Simulation summary

With HSE06, we obtain for a substitutional Al impurity at the Ti site neighboring a substitutional Mg impurity at the Ti site (Al_Ti–Mg_Ti) in rutile TiO2 (charge 0, spin 1/2, about C1 symmetry, nucleus: Ti with 6 O at 1.80 to 2.11 Å, 3.93 Å from the atom with the most spin) (remark: a lower, rearranged state exists) a principal ⁴⁷Ti hyperfine value (smallest in size) of -0.48 MHz, a principal ⁴⁷Ti hyperfine value (middle in size) of -0.57 MHz, a principal ⁴⁷Ti hyperfine value (largest in size) of -1.31 MHz and a core-polarization part of the isotropic ⁴⁷Ti hyperfine coupling of -0.06 MHz.